Calculated properties

Crystal, Space group, System, Method, Remark, Result
α-quartz SiO2, P3221, "Ga on Si's site next to Ge on Si's site, charge 0, spin 1/2, about C1 symmetry, nucleus: O with 1 Si at 1.62 Å and 1 Ge at 1.71 Å, 2.8 Å from the atom with the most spin", PBEsol on HSE06 geometries, "HSE06, which gave the structure, may spread the hole too far", Fermi contact hyperfine coupling a_iso of ¹⁷O 1.17 MHz; anisotropic part b of the ¹⁷O hyperfine interaction (A∥ = a_iso + 2b) -8.28 MHz; ¹⁷O quadrupolar coupling constant CQ -6.53 MHz; spin density integrated over the atom's Voronoi cell 0.049 electrons
amorphous In-Zn oxide (In:Zn = 5:1), -, "Zn atom (bonded to 4 O; to 5 O without the defect; 2.09 Å from the defect) at an O vacancy (charge 0; the missing O was bonded to 3 In and 1 Zn; nearest metals In at 2.1 Å, Zn at 2.1 Å, In at 2.1 Å, In at 2.4 Å and In at 3.8 Å)", HSE06 on r2SCAN geometries, such values missed their lab check; a learned potential made the glass; it may ionize in a larger cell, ⁶⁷Zn C_Q 13.0 MHz
a single In adatom at an A step (with a square microfacet) of Al(111), -, -, transition-state theory on RPBE with r2SCAN+rVV10's prefactor, "the same calculation in r2SCAN+rVV10 missed its lab check on barriers; only a scale, as the barrier is under 3 kT", edge-diffusion jump rate per path along the base of the step at 400 °C 1.2e+11 s⁻¹
gas-phase protolysis Si(CH3)3(N(CH3)2) + CH3SH → Si(CH3)2(N(CH3)2)(SCH3) + CH4, -, -, transition-state theory with Eckart tunneling on r2SCAN-D4//ωB97X-D3(BJ), the same calculation in ωB97M-V missed its lab check on rates, log₁₀ of the rate coefficient in cm³ molecule⁻¹ s⁻¹ at 100 °C in the high-pressure limit -41.2; log₁₀ of the rate coefficient in cm³ molecule⁻¹ s⁻¹ at 200 °C in the high-pressure limit -35.8; log₁₀ of the rate coefficient in cm³ molecule⁻¹ s⁻¹ at 300 °C in the high-pressure limit -32.2; log₁₀ of the rate coefficient in cm³ molecule⁻¹ s⁻¹ at 400 °C in the high-pressure limit -29.7
adsorbate-free Cu(111), -, "C atom (bonded to 3 H and O; one of 2 alike) of intact adsorbed SiMe2(OMe)2, θ = 1.14 nm⁻²", r2SCAN ΔSCF on r2SCAN+rVV10 geometries, not checked against measurements; the hole is probably overscreened in this small cell, "core-level C 1s binding-energy shift (relative to C bonded to 3 H and O in gaseous SiMe2(OMe)2, after adding the adsorbate-free surface's work function) -0.57 eV; final-state (screening) part of the C 1s shift (relative to C bonded to 3 H and O in gaseous SiMe2(OMe)2, after adding the adsorbate-free surface's work function) -2.22 eV"
the reaction HCN* → CN* + H* on Al-terminated Ni2Al3(10-11), -, -, r2SCAN+rVV10//rev-vdW-DF2, the same calculation in rev-vdW-DF2 missed its lab check, "activation energy from the adsorbed reactant 1.43 eV; Ea,app (from the gas-phase reactant) -1.24 eV"
gas-phase protolysis Pt(CH3)(NH2)(cod) + NH3 → Pt(NH2)2(cod) + CH4, -, "cod: 1,5-cyclooctadiene", ωB97M-V//ωB97X-D3(BJ), -, "transmission coefficient κ (Eckart tunneling, highest TS, 100 °C) 17; transmission coefficient κ (Eckart tunneling, highest TS, 200 °C) 3.9; transmission coefficient κ (Eckart tunneling, highest TS, 300 °C) 2.4; transmission coefficient κ (Eckart tunneling, highest TS, 400 °C) 1.8"
amorphous In-Ga-Zn-O (In:Ga:Zn = 3:1:2), -, "In atom (bonded to 6 O; 2.68 Å from the defect) at interstitial H (charge +1; as a hydroxyl; nearest metals Ga at 2.3 Å, In at 2.7 Å, In at 2.7 Å, In at 2.9 Å and In at 2.9 Å)", DFT-r2SCAN, "not checked against measurements; a learned potential made the glass; includes a lasting rearrangement of the glass; without the cell's charged background, about 0.2 eV higher per unit of positive charge; with the core hole its sign may differ", "In 1s binding energy shift without final-state effects, relative to the In average in the defect-free film 0.10 eV; initial-state indium 1s core-electron binding energy minus that of the same atom without the defect 0.16 eV"